Computed values

[DFT-PBE] Ni2Co2RuSi10 (space group R-3m): lattice constant a = 3.802 Å, lattice constant c = 48.27 Å, density = 5.088 g/cm³, mean distance to the nearest neighbour = 2.313 Å, shortest distance from Ni to its first shell of neighbours = 2.317 Å, longest distance from Ni to its first shell of neighbours = 2.412 Å
[DFT (r2SCAN)] BiAgPCl, nanosheet, +1% biaxial strain in its plane: mean distance to the nearest neighbour = 2.634 Å, height between the outermost atoms = 4.419 Å, shortest distance from Bi to its first shell of neighbours = 2.718 Å, longest distance from Bi to its first shell of neighbours = 2.718 Å
[DFT (LDA)] BeInP (space group P4/nmm): density of states within about 0.2 eV of the Fermi level = 0.220 states/eV per atom
[MACE-MPA-0 (machine-learned potential)] Sr2K5P3 (space group Fmmm): bulk modulus = 21 GPa